rigid-ion Morse (force field) gives TiGeO4 (space group I41md, #109) (remark: doubtful: the cell and its end members may not have kept one structure) an energy of mixing from GeO2 and TiO2 in the P42/mnm structure of 11.58 meV/atom.